When the (111) surface of CuAl3 [Pm-3m, #221] (9.1 Å film) is calculated with PBE, the specific surface energy is 0.75 J m⁻².